First-principles data

At the DFT-HSE06 level, the C(i)-F(i) associate in 4H-silicon carbide (4H polytype, charge -2, spin 1/2, about Cs symmetry, nucleus: C with 4 Si at 1.86 to 1.95 Å, 2.74 Å from the atom with the most spin, mean of 2 alike) shows a ¹³C isotropic hyperfine parameter a_iso of 11.8 MHz, a b(¹³C) (where A∥ = a + 2b) of 1.44 MHz, a spin-up minus spin-down electron count in the atom's Voronoi cell of 0.014 electrons, a local s-channel spin population (PAW-sphere projection) of 0.002 electrons and a PAW-sphere p spin population of the atom of 0.006 electrons.